{"formula": "one Pb atom on free-standing pristine monolayer GaSe", "xc": "HSE06+rVV10 on r²SCAN+rVV10 geometries", "remark": "the same calculation in r2SCAN+rVV10 missed its lab check; the top is a crossing of two electronic states", "transition-state energy for penetration relative to the free atom [eV]": 0.87}
{"formula": "amorphous Si3N4 with 4.3 NH2 and 4.3 NH per nm²", "case": "O atom (in a molecule with no bond to the surface; bonded to C; accepting an H bond from N) of intact adsorbed HCOOH, coverage 0.86 per nm²", "xc": "r²SCAN on r²SCAN+rVV10 geometries", "remark": "one small patch, and a learned potential made the glass; the surface is metastable, as it has a lower form", "Bader charge on O in the ground state [e]": -1.22}
{"formula": "gas-phase bond fission of InCl3(PH3) yielding InCl2(PH3) + Cl", "xc": "CCSD(T)//ωB97X-D3(BJ)", "remark": "not checked against measurements", "bond dissociation energy (BDE) at 0 K [eV]": 3.94}
{"formula": "reaction in which H2O2 in water oxidizes the silicon–germanium bond of the SiGe model cluster SiF3-GeH3", "case": "3 further explicit waters, etchant at 1 mol/L, multistep oxidation", "xc": "LC-ωPBE-D3(BJ)/SMD//B3LYP-D4", "remark": "this method missed its lab check", "ΔG(separated reactants → reactant complex) at 25 °C [kJ mol⁻¹]": 31.6, "free energy of TS1 (Si–O formation with H transfer) relative to the isolated reactants at 25 °C [kJ mol⁻¹]": 35.7, "free energy of the adduct intermediate relative to the isolated reactants at 25 °C [kJ mol⁻¹]": 34.9, "relative free energy ΔG of transition state 2 (H transfer accompanying Ge–O formation and rupture of Si–Ge and O–O) at 25 °C with the separated reactants taken as zero [kJ mol⁻¹]": 78.3, "Gibbs energy ΔG of the post-reactive complex relative to the reactants at infinite separation (25 °C) [kJ mol⁻¹]": -447.9}
{"formula": "amorphous HfO2 with 6.7 OH per 100 Å² of surface", "case": "reaction [C6H5S]* + HfCl4 → Cl* + [C6H5S]HfCl3 at a full inhibitor layer of benzenethiol (bound by PhSH + OH* → C6H5S* + H2O; 4.2 per nm²), less one molecule per cell,, 1.19 nm² cell, gas at 10 Pa", "xc": "transition-state theory on ωB97M-V//r²SCAN+rVV10", "remark": "not checked against measurements; from a constrained structure, not a true saddle; one patch of a glass that a learned potential made; the products lie above the transition state; with estimated vibrations", "Arrhenius activation energy of the reaction from the adsorbed state at 250 °C [eV]": 0.87, "log10 of the rate constant from the adsorbed state in s⁻¹ at 250 °C": 4.7, "lg of the reactive collision probability at the surface at 250 °C": -0.4}
{"formula": "an O vacancy with added N near the interface of amorphous SiO2 on amorphous InGaZnO4", "case": "1.3 Å into the amorphous InGaZnO4 from interface 1", "xc": "DFT-HSE06", "remark": "one site in one model; the glass itself may hold the carrier; this method missed its lab check", "thermodynamic transition level ε(0/-1) relative to the valence band maximum of amorphous InGaZnO4 [eV]": 2.16}
{"formula": "a-InGaZnO4 model prepared by cooling at 3 K/ps", "case": "O atom (bonded to 2 In, 1 Ga and 1 Zn at 1.90 to 2.27 Å) (the lower in coupling of 2 such), defect-free, quenched sample 8", "xc": "LAK on r²SCAN geometries", "remark": "such values missed their lab check; a learned potential made the glass", "nuclear quadrupole coupling constant C_Q of ¹⁷O [MHz]": -3.60}
{"formula": "Tc–Te pair (neutral atoms, isolated)", "case": "lowest electronic state found, the interaction energy over the bare nuclei's repulsion", "xc": "scalar-relativistic r²SCAN", "remark": "not checked against measurements; r2SCAN's free Tc atom has a configuration that isn't the lowest in CCSD(T)", "Coulomb screening function at an internuclear distance of 1.1 Å": 0.00582, "Coulomb screening function at an internuclear distance of 1.2 Å": 0.00420, "Coulomb screening function at an internuclear distance of 1.3 Å": 0.00301, "Coulomb screening function at an internuclear distance of 1.4 Å": 0.00212, "Coulomb screening function at an internuclear distance of 1.5 Å": 0.00146, "Coulomb screening function at an internuclear distance of 1.6 Å": 0.000958}
{"formula": "H/Si0.5Ge0.5(100)-(2×1) (two H per dimer, one on each atom)", "case": "reaction Si-H* + SiHCl3 → Si-Cl* + SiH2Cl2, 1.22 nm² cell, gas at 10 Pa", "xc": "transition-state theory on rev-vdW-DF2//r²SCAN+rVV10", "remark": "this method missed its lab check on sticking probabilities; one random arrangement of the alloy; with estimated vibrations", "log10 of the rate constant from the adsorbed state in s⁻¹ at 250 °C": -1.8}
{"formula": "one Mo atom inserted into an a-C:H network containing 36% hydrogen", "case": "mean over cells' lowest sites", "xc": "HSE06 on r²SCAN geometries", "remark": "not checked against measurements; the glass is a bond-switching model; an electronic state is unsure", "E(+/0) - E_VBM [eV]": 0.68}
{"formula": "In-substituted GaN in the rocksalt structure (In cation-site fraction 41.7%)", "case": "stress-free, one quasi-random Ga28In20N48 cell", "xc": "DFT (LDA)", "remark": "not checked against measurements", "a-axis lattice parameter [Å]": 4.436}
{"formula": "rock salt AlN with Zn on 12.5% of the cation sites and Hf on 12.5% of the cation sites", "case": "stress-free, one quasi-random Al36Zn6Hf6N48 cell", "xc": "r²SCAN+rVV10", "ECN of N": 5.8, "average first-shell bond length of N [Å]": 2.067}
{"formula": "a Ge dangling bond (backed by two Si and one Ge) with added F near the interface of SiO2 on relaxed Si0.25Ge0.75(001)", "case": "0.9 Å into the Si0.25Ge0.75 from interface 1", "xc": "DFT-HSE06", "remark": "one site in one model; the site was built around H, so may be tight; a lower structure may be missing; not checked against measurements", "reaction energy ΔE of passivation by atom exchange with F2 molecules, for a Fermi level in the middle of the Si0.25Ge0.75 band gap (ΔE < 0 if exothermic) [eV]": -3.88, "passivation reaction energy (negative if exothermic) from HF, releasing 1/2 H2 (Fermi level at mid-gap of Si0.25Ge0.75) [eV]": -0.97}
{"formula": "zincite (zinc oxide)", "case": "complex of N at the O position and an O vacancy defect, in its lowest form at each charge", "xc": "DD-r²SCAN", "remark": "not checked against measurements", "relaxation volume in charge state +2 with the Fermi level at the valence band maximum [Å3]": 14.8, "relaxation volume for q = +2, EF at the CBM [Å3]": 19.8, "change in formation energy per unit tensile biaxial strain in the (001) plane for charge state +2 with the Fermi level at the valence band maximum [meV/%]": -169, "minimum ∂E_form/∂ε over orientations, uniaxial tension along [100] with lateral relaxation, charge state +2, Fermi level at Ev [meV/%]": -62, "formation energy change per unit tensile strain under [100] uniaxial stress, highest value over orientations, q = +2, EF at the valence band maximum [meV/%]": -14}
{"formula": "Ru (ruthenium)", "sg": "P63/mmc, No. 194", "case": "Ga substituting for Ru at the I2 intrinsic stacking fault on (0001)", "xc": "PBEsol on r²SCAN geometries", "remark": "not checked against measurements; the reference site may not be converged", "E_seg at the site nearest the fault plane, negative for binding [eV]": -0.480}
{"formula": "ZnO (P63mc) with Si on 1.39% of the Zn sites (5.9×10²⁰ cm⁻³)", "case": "periodic array of neutral dopants, at the undoped r2SCAN lattice, no spin-orbit coupling", "xc": "TASK on r²SCAN geometries", "remark": "the same calculation in HSE06 missed its lab check", "Burstein–Moss shift ΔEBM (undoped host, rigid bands, same electron concentration) [eV]": 1.281, "electron optical mass (pristine host, rigid-band model, same carrier concentration) [m_0]": 0.460, "unscreened ħω_p (undoped host, rigid bands, same electron concentration) [eV]": 1.88}
{"formula": "the reaction AlFI* → AlF* + I* on Al/Rh-terminated RhAl(110)", "xc": "RPBE//rev-vdW-DF2", "remark": "this method puts whole depositions too far uphill; a pose with a barely broken bond is lower", "reaction energy for separately adsorbed reactants and products [eV]": -0.55}
{"formula": "reaction WH2Cl3(g) + e⁻ → WH2Cl2⁺(g) + Cl(g) + 2e⁻", "xc": "r²SCAN-D4//ωB97X-D3(BJ)", "remark": "not checked against measurements; a structure keeps a stray imaginary mode", "thermodynamic threshold (T = 0 K) [eV]": 11.80}
{"formula": "the reaction Ru(chd)(CO)3* → Ru(cyclo[CH2CHCHCHCHCH])(CO)3* + H* on Ru/Si-terminated CsCl-type RuSi(110)", "case": "chd: 1,3-cyclohexadiene", "xc": "r²SCAN+rVV10//rev-vdW-DF2", "remark": "this method puts whole depositions too far uphill", "reaction energy for separately adsorbed reactants and products [eV]": -1.21}
{"formula": "fcc Ir(111)–fcc Ir(111) contact with a bcc W(110) interlayer 2 monolayers thick", "case": "listed from the bottom up, matched at 15:14:15 surface cells, strained by up to 1.8%, each crystal's close-packed rows turned from the last one's by 11° then 11°, the two leads twinned", "xc": "DFT-r2SCAN", "remark": "an idealized interface", "Bader charge transfer per unit area, bottom Ir (positive when this Ir donates electrons) [e/nm²]": -5.2, "Q_Bader/A of the W [e/nm²]": 10.3, "net Bader charge per unit area of the upper Ir [e/nm²]": -5.2}
{"formula": "Ti", "sg": "P63/mmc", "case": "in tension along [2-1-10], other stresses relaxed", "xc": "DFT-r2SCAN", "remark": "in r2SCAN the structure is unstable, or nearly so, even before it's strained; sensitive to the electronic smearing", "true stress at 1% elongation [GPa]": 1.33, "true stress at 2.5% elongation [GPa]": 3.10, "true stress at 5% elongation [GPa]": 4.89, "true stress at 6.2% elongation [GPa]": 5.09, "true stress at 7.5% elongation [GPa]": 4.95}
{"formula": "NaHg", "sg": "Cmcm, No. 63", "case": "r2SCAN structure, axes c < a < b", "xc": "PBEsol + Boltzmann transport with a constant mean free path", "remark": "not checked against measurements", "transverse orbital magnetoresistance ratio averaged over three axes for field times mean free path of 100 T nm [%]": 3.5, "transverse orbital magnetoresistance ratio averaged over three axes for field times mean free path of 1000 T nm [%]": 70, "relative resistivity change from orbital motion in a longitudinal magnetic field, averaged over three axes at Bℓ = 100 T nm [%]": 1.7, "relative resistivity change from orbital motion in a longitudinal magnetic field, averaged over three axes at Bℓ = 1000 T nm [%]": 25}
{"formula": "non-crystalline In-Ga oxide of metal composition In:Ga = 3:1", "case": "O atom (bonded to 3 In; 3.18 Å from the defect) at an O vacancy (charge +2; the missing O was bonded to 2 In and 1 Ga; nearest metals In at 2.1 Å, Ga at 2.4 Å, In at 2.8 Å, In at 3.1 Å and In at 3.5 Å)", "xc": "LAK on r²SCAN geometries", "remark": "such values missed their lab check; a learned potential made the glass; includes a lasting rearrangement of the glass", "nuclear quadrupole coupling constant C_Q of ¹⁷O [MHz]": 5.94}
{"formula": "amorphous In-Zn oxide (In:Zn = 1:2)", "case": "O atom (bonded to 1 In and 3 Zn at 1.96 to 2.21 Å), defect-free, quenched sample 1", "xc": "r²SCAN with semicore states", "remark": "such values missed their lab check; a learned potential made the glass", "nuclear quadrupole coupling constant C_Q of ¹⁷O [MHz]": 4.51}
{"formula": "one H substituting for O in amorphous In-Ga-Zn oxide (In:Ga:Zn = 1:2:1)", "case": "mean over 4 sites with 1 In + 1 Ga + 1 Zn around the site, Fermi level at the conduction band minimum, against ½O2 and ½H2", "xc": "DFT-HSE06", "remark": "a learned potential made the glass; not checked against measurements", "formation energy in charge state +1 [eV]": 3.09}
{"formula": "the aqueous equilibrium [Ni(H2O)6]²⁺ + C4H5NO4²⁻ ⇌ [Ni(C4H5NO4)(H2O)3] + 3 H2O", "case": "ligand, in any protonation state: iminodiacetate", "xc": "PBE0-D3(BJ)/SMD//B3LYP-D4 with 12 explicit outer waters", "remark": "the same calculation in ωB97M-V/SMD missed its lab check; the method's mean absolute error on like measurements is 2.2 log units; a structure keeps a stray imaginary mode", "log10 of the stability constant at 25 °C": 14.7}
{"formula": "EtOH adsorbed on a free monolayer of h-BN", "case": "coverage 0.74 per nm², intact", "xc": "r²SCAN+rVV10", "remark": "not checked against measurements", "electronic adsorption energy ΔE_ads, exothermic negative [eV]": -0.28}
{"formula": "N at the Σ9 symmetric tilt GB in bcc Mo with boundary plane (114) and tilt axis [1-10]", "case": "interstitial, 4.75 solute atoms per nm²", "xc": "PBEsol + Landauer transport", "remark": "the same calculation in r2SCAN missed its lab check on pure metals' clean boundaries", "added area-specific resistance vs. the undoped boundary [fΩ m²]": 0.223, "area-normalized resistance [fΩ m²]": 1.06, "mean electron reflection probability [%]": 57.4, "conductance per area from the Landauer formula [×10¹⁵ S/m²]": 0.5392}
{"formula": "hydroxylated anatase TiO2(001) (4.7 terminal OH per nm²) with adsorbed NO", "case": "coverage 0.78 per nm², intact", "xc": "rev-vdW-DF2//r²SCAN+rVV10", "remark": "not checked against measurements; the real surface's reconstruction is left out", "electronic adsorption energy ΔE_ads, exothermic negative [eV]": -0.24}
{"formula": "the reaction Al(N(CH3)2)Cl* → Al(N(CH3)2)* + Cl* on Al/Sc-terminated Al3Sc(111)", "xc": "rev-vdW-DF2", "remark": "this method puts whole depositions too far uphill", "reaction energy for separately adsorbed reactants and products [eV]": 0.28}
{"formula": "bare Co(0001)", "case": "reaction Ti(NMe2)4 → Ti(NMe2)3* + NMe2* (Ti(NMe2)4 = tetrakis(dimethylamido)titanium), 0.84 nm² cell", "xc": "optB88-vdW//r²SCAN+rVV10", "remark": "r2SCAN+rVV10 missed its lab check on barriers; crowded by its periodic images; the saddle may be that of another motion", "activation barrier relative to the adsorbed state [eV]": 0.44, "ΔETS (vs. separated reactants) [eV]": -1.50}
{"formula": "TaP (tantalum phosphide)", "sg": "I41md, No. 109", "case": "suspended 0.98 nm diameter [100]-oriented nanowire, 16 atoms per repeat, as Ta8P8", "xc": "RPBE on rescaled r²SCAN geometries", "remark": "not checked against measurements", "E − E_bulk per atom at 0 K [eV/atom]": 0.861, "excess energy per unit nominal surface area at 0 K [J/m^2]": 2.12}